First-principles data

crystal	symmetry	functional	remark	ΔE_mix vs. P-421m MgZnF4 and P-421m MgZnH4 [meV/atom]
MgZnH3F	Cm	PET-MAD-S 1.6 (machine-learned potential)	doubtful: the cell and its end members may not have kept one structure	16.30